Computed values

formula & method & C···C distance in the TS, breaking bond [Å] & rigid-slab imaginary frequency at the first-order saddle point, given as a positive number [cm^-1] & net QTAIM charge on the adsorbate in the transition state [e] & zero-point energy correction to the forward activation energy [eV] \\
\hline
surface reaction CHCHCH_ads → C2H2_ads + CH_ads over Ir(100) & rev-vdW-DF2 & 2.02 & 326 & -0.51 & -0.08 \\